Calculated properties

Within DFT-PBE, tetragonal In2AsP in P-4m2 (+2% uniaxial deformation along [001], cell otherwise fixed) is found to have a ΔE vs. the undeformed cell of 2.725 meV atom⁻¹ and a uniaxial tensile stress (negative in compression) of 1.538 GPa.

Within PET-OMat-S+D3(BJ) (machine-learned potential), yttrium zirconate pyrochlore (-0.8% equibiaxial strain in (001)) is found to have a ΔE vs. the undeformed cell of 1.752 meV atom⁻¹ and an avg. in-plane stress (+ = tension) of -2.732 GPa.

orthorhombic Zr2PbBaO6 in Pmm2 (ε_biax = +3% in the (010) plane, all other strains zero) was studied in PET-OMat-S+D3(BJ) (machine-learned potential), where its ΔE vs. the undeformed cell equals 23.06 meV atom⁻¹ and its avg. in-plane stress (+ = tension) equals 7.310 GPa.

Within MACE-MPA-0+D3(BJ) (machine-learned potential), trigonal MoWS3Se in P3m1 (-0.5% equibiaxial strain in (0001)) is found to have a ΔE vs. the undeformed cell of 0.866 meV atom⁻¹ and an avg. in-plane stress (+ = tension) of -1.522 GPa.

Within PET-OMat-S (machine-learned potential), orthorhombic MoWN2 in Pmma (ε_biax = +2.4% in the (010) plane, all other strains zero) is found to have a ΔE vs. the undeformed cell of 29.85 meV atom⁻¹ and an avg. in-plane stress (+ = tension) of 18.61 GPa.

hexagonal Mo2Zr2C3Si in P6_3mc (-3% uniaxial deformation along [0001], cell otherwise fixed) was studied in PET-MAD-S 1.6 (machine-learned potential), where its ΔE vs. the undeformed cell equals 10.53 meV atom⁻¹ and its uniaxial tensile stress (negative in compression) equals -9.022 GPa.

Within DFT-PBEsol, vacancy-ordered double perovskite Cs2PtCl6 in Fm-3m (+1.5% biaxial strain in the (001) plane, other dimensions held) is found to have a ΔE vs. the undeformed cell of 0.684 meV atom⁻¹ and an avg. in-plane stress (+ = tension) of 0.369 GPa.

An ultrathin sheet of moly disulfide (+3.6% in-plane biaxial strain) was studied in REBO (force field), where its ΔE vs. the undeformed cell equals 43.96 meV atom⁻¹ and its mean normal membrane stress (tension positive) equals 6.304 N/m.

A sheet of BiSb3Se6 (+1.5% biaxial strain in its plane) was studied in DFT-PBEsol, where its ΔE vs. the undeformed cell equals 3.318 meV atom⁻¹ and its mean normal membrane stress (tension positive) equals 1.254 N/m.

CsCdBr3 in P63/mmc (+2% uniaxial strain along [11-20], other dimensions held) was studied in DFT-PBE, where its ΔE vs. the undeformed cell equals 0.765 meV atom⁻¹ and its uniaxial tensile stress (negative in compression) equals 0.320 GPa.

rhombohedral Ti2NiCoO6 in R3 (uniaxial strain ε = +3.6% along [0001]) was studied in PET-OMat-S (machine-learned potential) (remark: not the ground state), where its ΔE vs. the undeformed cell equals 8.205 meV atom⁻¹ and its uniaxial tensile stress (negative in compression) equals 7.117 GPa.

Within PET-OMat-S (machine-learned potential), trigonal CoIrRu in P3m1 (uniaxial strain ε = -1% along [11-20]) is found to have a ΔE vs. the undeformed cell of 1.777 meV atom⁻¹ and a uniaxial tensile stress (negative in compression) of -4.408 GPa.

corundum-type diindium trisulfide (+3% equibiaxial strain in (11-20)) was studied in PET-OMat-S (machine-learned potential), where its ΔE vs. the undeformed cell equals 11.78 meV atom⁻¹ and its avg. in-plane stress (+ = tension) equals 2.650 GPa.

tetragonal ScLuO2Br2 in P4mm (-3.6% equibiaxial strain in (001)) was studied in SevenNet-l3i5+D3(BJ) (machine-learned potential), where its ΔE vs. the undeformed cell equals 30.24 meV atom⁻¹ and its avg. in-plane stress (+ = tension) equals -7.506 GPa.

orthorhombic ZnMg2CdO4 in Amm2 (-2.4% equibiaxial strain in (001)) was studied in PET-OMAD-S (machine-learned potential), where its ΔE vs. the undeformed cell equals 8.766 meV atom⁻¹ and its avg. in-plane stress (+ = tension) equals -4.413 GPa.

Within SevenNet-0 (machine-learned potential), orthorhombic SnTi2Ba3O9 in Cmmm (applied [010]–[100] shear of +3.38%) is found to have a ΔE vs. the undeformed cell of 4.183 meV atom⁻¹ and a shear stress of 2.910 GPa.

Within DFT-PBE, rhombohedral Al2Ga2Sc3LuO12 in R3 (uniaxial strain ε = +2.4% along [0001]) is found to have a ΔE vs. the undeformed cell of 3.635 meV atom⁻¹ and a uniaxial tensile stress (negative in compression) of 4.574 GPa.

orthorhombic TiZr2HfO8 in Cmmm (-3% equibiaxial strain in (001)) was studied in PET-MAD-S 1.6 (machine-learned potential), where its ΔE vs. the undeformed cell equals 25.82 meV atom⁻¹ and its avg. in-plane stress (+ = tension) equals -11.78 GPa.

Within DFT-PBE, alpha-trizinc diphosphide (+0.8% equibiaxial strain in (001)) is found to have a ΔE vs. the undeformed cell of 0.720 meV atom⁻¹ and an avg. in-plane stress (+ = tension) of 0.882 GPa.

Within MEAM (force field), wurtzite AlN in P63mc (+3.6% biaxial strain in the (0001) plane, other dimensions held) is found to have a ΔE vs. the undeformed cell of 40.21 meV atom⁻¹ and an avg. in-plane stress (+ = tension) of 15.58 GPa.

Within DFT-PBE, trigonal Zn2Hg2S3Te in P3m1 (applied [1-100]–[0001] shear of +2.25%) is found to have a ΔE vs. the undeformed cell of 0.530 meV atom⁻¹ and a shear stress of 0.309 GPa.

tetragonal NbTa3C4 in I4/mmm (uniaxial strain ε = -0.75% along [100]) was studied in PET-MAD-S 1.6 (machine-learned potential), where its ΔE vs. the undeformed cell equals 1.261 meV atom⁻¹ and its uniaxial tensile stress (negative in compression) equals -4.727 GPa.

Within TPSS, zinc-blende SiGe (applied [110]–[001] shear of +3.6%) is found to have a ΔE vs. the undeformed cell of 6.082 meV atom⁻¹ and a shear stress of 2.477 GPa.

Within MACE-MPA-0 (machine-learned potential), rhombohedral MnCoO3 in R-3 (+0.8% equibiaxial strain in (0001)) (remark: not the ground state) is found to have a ΔE vs. the undeformed cell of 1.234 meV atom⁻¹ and an avg. in-plane stress (+ = tension) of 2.356 GPa.

rock-salt VC in Fm-3m (-0.8% biaxial strain in the (001) plane) was studied in PET-MAD-S 1.6 (machine-learned potential), where its ΔE vs. the undeformed cell equals 2.366 meV atom⁻¹ and its avg. in-plane stress (+ = tension) equals -5.379 GPa.

Within PET-OMAD-S (machine-learned potential), orthorhombic ZnMgF4 in Cmmm (-1.5% equibiaxial strain in (001)) is found to have a ΔE vs. the undeformed cell of 2.661 meV atom⁻¹ and an avg. in-plane stress (+ = tension) of -2.511 GPa.

Within GFN1-xTB (tight binding), rhombohedral ZrGeSi4N8 in R3m (ε_biax = +2% in the (11-20) plane, all other strains zero) is found to have a ΔE vs. the undeformed cell of 11.92 meV atom⁻¹ and an avg. in-plane stress (+ = tension) of 9.400 GPa.

monoclinic Co2VTiSi2 in P2_1/m (-1% equibiaxial strain in (001)) was studied in DFT (LDA), where its ΔE vs. the undeformed cell equals 2.957 meV atom⁻¹ and its avg. in-plane stress (+ = tension) equals -3.877 GPa.

Within PET-OMat-S+D3(BJ) (machine-learned potential), rhombohedral BiInAu4 in R3 (ε_biax = -4.5% in the (0001) plane, all other strains zero) is found to have a ΔE vs. the undeformed cell of 70.27 meV atom⁻¹ and an avg. in-plane stress (+ = tension) of -13.88 GPa.

Within MACE-MPA-0 (machine-learned potential), rhombohedral GaInPAs in R3m (+0.75% equibiaxial strain in (0001)) is found to have a ΔE vs. the undeformed cell of 1.190 meV atom⁻¹ and an avg. in-plane stress (+ = tension) of 0.992 GPa.

LiAgF4 in P21/c (+4.5% uniaxial strain along [100]) was studied in DFT-PBEsol, where its ΔE vs. the undeformed cell equals 4.396 meV atom⁻¹ and its uniaxial tensile stress (negative in compression) equals 2.404 GPa.

MgSiNSb in P3m1 (+1% uniaxial strain along [0001]) was studied in revPBE, where its ΔE vs. the undeformed cell equals 0.585 meV atom⁻¹ and its uniaxial tensile stress (negative in compression) equals 0.895 GPa.